SCAN predicts that CaCdOS (space group P6₃mc) (uniaxial strain ∥ [0001]: +1.5%, transverse dimensions constant) has a hole effective mass mh* harmonically averaged over directions of 0.557 m0.

HSE06 gives BaBiSe₂F (space group P4/nmm) (uniaxially strained by +1.5% along [110]) (remark: doubtful: two programs disagree under PBEsol) a hole effective mass mh* harmonically averaged over directions of 0.259 m0.